Simulation summary

| Formula | Symmetry | System | Theory | E_vac − E_F [eV] |
|---|---|---|---|---|
| D03 Fe₃Si (110) | - | 7.8 Å film | DFT (LDA) | 5.13 |
| TaMoCN (11-20) | P3m1, no. 156 | 4.4 Å film | DFT (r2SCAN) | 4.03 |
| SrSi | - | (100) film, about 9 Å thick, with Sc for the outermost Sr | DFT (PBE) | 3.93 |
| Ta₂NbGe₄Si₂ (001) | C222, no. 21 | 6.7 Å film | DFT (r2SCAN) | 4.34 |
| Nb2AsP | Imm2 | (010) surface, 15.3 Å film | DFT (r2SCAN) | 4.61 |
| CoCu | C2/m | (100) surface, 12.1 Å film | DFT (r2SCAN) | 4.85 |
| BaMn₂P₂ | - | thin film exposing the (101) face, about 7 Å thick, with Sb for the outermost P | RPBE | 4.10 |
| SiC2 | P-3m1 | (11-20) surface, 8.7 Å film | DFT (PBEsol) | 4.90 |
| Pt2Mo-type VNi₂ (010) | - | 8.8 Å film | optB86b-vdW | 4.71 |
| BaCu₂As₂ (101) | I4/mmm, no. 139 | 11.8 Å film | PBEsol+D3 | 4.42 |
| BaAgAs (11-20) | P6₃/mmc, no. 194 | 6.8 Å film | WC | 3.36 |
| RhCo | R-3m | (10-10) surface, 5.3 Å film | DFT (PBEsol) | 4.77 |